ordered Hf$_{0.75}$Ti$_{0.25}$S$_{0.25}$Se$_{1.75}$ (P3m1, No. 156), neutral lithium interstitial (Li$_\text{i}$), pure-element reservoirs, 36-atom supercell by rev-vdW-DF2 (remark: doubtful: it includes the strain energy of another functional's geometry) → formation energy -1.5 eV
ordered Si$_{0.5}$Ge$_{0.3}$Sn$_{0.2}$ (Imm2, No. 44), neutral tin-site vacancy (V$_\text{Sn}$) (next to 2 Ge and 2 Si), pure-element reservoirs, 30-atom supercell by rMS-RPBEl (remark: doubtful: it includes the strain energy of another functional's geometry) → formation energy 2.3 eV
Sc$_3$AsTe$_3$ (P2$_1$/m, No. 11), neutral scandium-site vacancy (V$_\text{Sc}$) (next to 1 As and 5 Te), pure-element reservoirs, 28-atom supercell by r2SCAN → formation energy 5.5 eV
Ga$_3$Zn$_7$ (P$\bar{1}$, No. 2), neutral antisite zinc on the gallium sublattice (Zn$_\text{Ga}$) (10-fold site), 30-atom supercell, Ga-rich conditions by PET-MAD-S 1.6 (machine-learned potential) → formation energy -0.2 eV
Mo$_{14}$WTa (P4/mmm, No. 123), neutral antisite tantalum on the molybdenum sublattice (Ta$_\text{Mo}$) (site 5 of 5), pure-element reservoirs, 32-atom supercell by r2SCAN-L (remark: doubtful: it includes the strain energy of another functional's geometry) → formation energy -0.4 eV
CuNi3Sn2Sb (Cm), neutral Ni-on-Sn antisite (6-fold site), 35-atom cell, from the pure elements by vdW-DF2 (remark: doubtful: it includes the strain energy of another functional's geometry) → formation energy -0.1 eV
Al$_3$Cu$_8$Ru (P3m1, No. 156), neutral copper-site vacancy (V$_\text{Cu}$) (site 6 of 8), pure-element reservoirs, 36-atom supercell by PBEsol → formation energy 0.4 eV
Zn$_5$CdMgO$_7$ (R3m, No. 160), neutral antisite cadmium on the zinc sublattice (Cd$_\text{Zn}$) (site 3 of 5), pure-element reservoirs, 42-atom supercell by r2SCAN → formation energy 1.1 eV
SnBiSbTe4, neutral Sn-on-Sb antisite in a sheet, 28-atom cell, from the pure elements by HSE06 (remark: doubtful: it includes the strain energy of another functional's geometry) → formation energy 0.0 eV
ordered Mg$_{0.5}$Hg$_{0.25}$Zn$_{0.25}$Te (Pm, No. 6), neutral interstitial magnesium (Mg$_\text{i}$), pure-element reservoirs, 32-atom supercell by r2SCAN-L (remark: doubtful: it includes the strain energy of another functional's geometry) → formation energy -0.4 eV
Sc2HfS4 (Cmmm), neutral H interstitial, 28-atom cell, from the pure elements by PBEsol → formation energy 0.6 eV
Co$_4$FeNb (F$\bar{4}$3m, No. 216), neutral niobium-site vacancy (V$_\text{Nb}$), pure-element reservoirs, 24-atom supercell by PBEsol → formation energy 4.2 eV
MoVS3Se (Pmm2), neutral Cu interstitial, 24-atom cell, from the pure elements by vdW-DF3-opt1 (remark: doubtful: it includes the strain energy of another functional's geometry) → formation energy -0.4 eV
AcKCl$_4$ (P4/mmm, No. 123), neutral antisite potassium on the actinium sublattice (K$_\text{Ac}$), pure-element reservoirs, 24-atom supercell by HSE06 (remark: doubtful: it includes the strain energy of another functional's geometry) → formation energy 9.9 eV
AgPt$_5$Si (P4/mmm, No. 123), neutral platinum-site vacancy (V$_\text{Pt}$) (11-fold site), pure-element reservoirs, 28-atom supercell by PBEsol → formation energy 1.5 eV
LaScNiP2 (P63mc), neutral La vacancy, 30-atom cell, from the pure elements by PBEsol → formation energy 5.5 eV
InZnPt$_2$Sr (I$\bar{4}$m2, No. 119), neutral antisite platinum on the indium sublattice (Pt$_\text{In}$), pure-element reservoirs, 25-atom supercell by r2SCAN+SOC (remark: doubtful: it includes the strain energy of another functional's geometry) → formation energy 0.7 eV
ordered LiCl$_{0.5}$Br$_{0.5}$ (P$\bar{4}$m2, No. 115), neutral chlorine-site vacancy (V$_\text{Cl}$), pure-element reservoirs, 32-atom supercell by HSE06 (remark: doubtful: it includes the strain energy of another functional's geometry) → formation energy 4.8 eV
BaSrSiO4 (P21/m), neutral Ba vacancy, 28-atom cell, from the pure elements by MACE-MPA-0 (machine-learned potential) → formation energy 7.8 eV
InGa2B2As5 (Cm), neutral As vacancy (site 3 of 5), 30-atom cell, from the pure elements by r2SCAN+D4 (remark: doubtful: it includes the strain energy of another functional's geometry) → formation energy 3.4 eV
Ga$_3$In$_3$As$_2$Sb$_4$ (P3m1, No. 156), neutral antisite arsenic on the gallium sublattice (As$_\text{Ga}$) (site 1 of 3), pure-element reservoirs, 36-atom supercell by PBEsol → formation energy 1.4 eV
InRh$_5$Sc$_4$ (P4/mmm, No. 123), neutral rhodium-site vacancy (V$_\text{Rh}$) (next to 6 Rh and 8 Sc), pure-element reservoirs, 40-atom supercell by HSE06 (remark: doubtful: it includes the strain energy of another functional's geometry) → formation energy 3.2 eV
Ga$_2$Zn$_2$LaCa$_2$ (R$\bar{3}$m, No. 166), neutral antisite gallium on the zinc sublattice (Ga$_\text{Zn}$), pure-element reservoirs, 28-atom supercell by HSE06 (remark: doubtful: it includes the strain energy of another functional's geometry) → formation energy -0.4 eV
InZr$_4$C$_2$Se (P$\bar{6}$m2, No. 187), neutral antisite indium on the selenium sublattice (In$_\text{Se}$), pure-element reservoirs, 32-atom supercell by r2SCAN+SOC → formation energy 4.0 eV